Computed values

rhombohedral InSbTe2 (#166), (10-10)-oriented surface, 7.7 Å film by DFT-HSE06 => EA 4.0 eV
SnGeS3 (P21/c), sheet, 2 layers by rVV10 => EA 4.3 eV
monoclinic Pb3SSeTe (#12), (1 0 0)-oriented surface, 6.5 Å film by DFT-r2SCAN => EA 4.3 eV
SrSn2Se3 (P-3m1), (10-10) surface, 11.1 Å film by DFT-PBEsol => EA 4.3 eV
trigonal AgScSe2 (#164), (10-10)-oriented surface, 16.7 Å film by DFT (LDA) => EA 4.9 eV
monoclinic V2SrO6 (#12), (1 1 0)-oriented surface, 13.4 Å film by revTPSS => EA 4.1 eV
HNiOCl (R3m), (010) surface, 6.5 Å film by DFT-PBEsol => EA 5.5 eV
monoclinic NbCa2N3 (#15), (0 0 1)-oriented surface, 5.3 Å film by DFT-PBEsol => EA 1.7 eV
rhombohedral Bi2MgTe4 (#166), 2D form, 1 layer by HISS => EA 3.9 eV
baryte (BaSO4), (0 0 1)-oriented surface, 10.7 Å film by PBEsol+D3(BJ) => EA 1.3 eV
Ca4GeS5, slab cut parallel to the (100) plane, about 9 Å thick (on the ordered crystal's own axes), with Zn for the outermost Ca by DFT-PBEsol => EA 3.3 eV
orthorhombic PdKH (#63), (1 0 0)-oriented surface, 13.6 Å film by DFT-r2SCAN => EA 2.4 eV
monoclinic Al2Te5 (#12), 2D form, 3 layers by vdW-DF3-opt1 => EA 3.9 eV
monoclinic Y2MgF8 (#12), (0 0 1)-oriented surface, 12.9 Å film by DFT-PBEsol => EA 1.3 eV
monoclinic GaCl (#12), 2D form, 3 layers by r2SCAN+D3(BJ) => EA 3.9 eV
LiN3 (R-3m), (11-20) surface, 8.1 Å film by DFT-HSE06 => EA 1.7 eV
orthorhombic Sc2S2BrI (#25), 2D form, 2 layers by TASK (remark: doubtful) => EA 4.0 eV
tetragonal SnAg2BeSe4 (#82), (1 0 0)-oriented surface, 5.9 Å film by DFT-r2SCAN => EA 5.3 eV
In3Al2P4As (C2), (100) surface, 18.2 Å film by WC => EA 4.0 eV
MgSnZn2O4 (Cm), (010) surface, 5.0 Å film by DFT (LDA) => EA 3.0 eV
monoclinic SnVHfS6 (#8), 2D form, 1 layer by rVV10 => EA 6.1 eV
monoclinic MoYN3 (#11), (0 1 0)-oriented surface, 5.4 Å film by DFT-HSE06 => EA 2.6 eV
orthorhombic ZnBaOS (#29), (1 1 0)-oriented surface, 10.2 Å film by WC => EA 1.6 eV
orthorhombic SrHN (#62), (0 1 0)-oriented surface, 9.7 Å film by DFT-PBEsol => EA 1.7 eV